Simulation summary

hexagonal TaTiB4 (P6/mmm, No. 191) by PBEsol → resistivity times mean free path, ρλ (along c) 8.203 10⁻¹⁶ Ω m²
tetragonal Ga2GeTe (I-42d, No. 122), +1% (001) biaxial strain by HSE06 → calculated band gap 0.91 eV
monoclinic Cs2Al2P2S (C2/m, No. 12), +2% (001) biaxial strain by r2SCAN → lowest optical phonon at the zone centre (negative if imaginary) 51.22 cm⁻¹
Ti3MoGa2 (P2/m) by BEEF-vdW → volume 15.8 Å³/atom
tetragonal NbPd6Ga (P4/mmm, No. 123) by PBEsol → elastic constant C33 285.4 GPa, elastic constant C44 107.1 GPa, Poisson's ratio (Hill average) 0.308, longitudinal speed of sound in a polycrystal 5.350 km/s, transverse speed of sound in a polycrystal 2.816 km/s, elastic Debye temperature 382.9 K
tetragonal BaMgBiH (P4/nmm, No. 129) by rSCAN → calculated band gap 1.01 eV
cubic BaCaAuAs (F-43m, No. 216) by PBEsol (remark: without LO-TO splitting) → top optical phonon 138 cm-1
tetragonal AlB2N3 (I-4m2, No. 119), +0.5% (001) biaxial strain by LDA → energy relative to the unstrained cell 0.722 meV/atom, mean in-plane stress, positive in tension 3.183 GPa